Co$_3$FeB$_4$ (Cm)
functional: DFT (LDA)
remark: doubtful: it includes the strain energy of another functional's geometry
alloy formation enthalpy from the Cmcm parent compounds FeB and CoB: 1.559 meV/atom